DFT results

Compound & Space group & System & Functional & Remark & Result \\
\hline
SnPdAg2 & P3m1 & - & PBEsol & - & E_f -0.05 eV atom⁻¹ \\
CdPt3O6 & Cmmm & - & MACE-MPA-0 (machine-learned potential) & - & cell volume per atom 12.2 Å³ per atom \\
TlZr3 & Pm-3n & - & r2SCAN & without LO-TO splitting & top zone-centre optical mode 251 cm^-1 \\
BiS3 & R3m & - & PBEsol & - & cell volume per atom 24.4 Å³ per atom \\
In2Mg3O5F2 & I4/mmm & - & PBEsol & - & crystallographic density Dx 4.436 g cm⁻³; ⟨dNN⟩ 2.060 Å; unit cell dimension a 4.065 Å; c 19.05 Å; mean first-shell distance ⟨R⟩ for the Mg site 2.641 Å \\
B4NPAs2 & Pmm2 & - & GFN1-xTB (tight binding) & - & lowest zone-center optical phonon frequency (negative if imaginary) -309.8 cm^-1 \\
Ta2Nb3C5 & Immm & - & MACE-MPA-0 (machine-learned potential) & - & cell volume per atom 11.3 Å³ per atom \\
ordered HgS0.5Se0.5 & P3m1 & (0001) plane strained biaxially by -3% & WC & - & ΔE vs. the undeformed cell 12.06 meV/atom; direction-averaged in-plane stress σip (positive for tension) -2.292 GPa \\